With DFT-r2SCAN, we obtain for HgAl₄Sb₄S in No. 160 a conduction-band effective mass of 0.13 m_e.

Calculations on Cs₂SeCl₄Br₂ in No. 139 with DFT-HSE06 yield a conduction-band effective mass of 0.63 m_e.

With r²SCAN+rVV10, we obtain for InAl₃P₃Sb in No. 156 a conduction-band effective mass of 0.34 m_e.

Calculations on Ba₂GaNbO₆ in No. 225 with AK13 (remark: doubtful) yield a conduction-band effective mass of 2.14 m_e.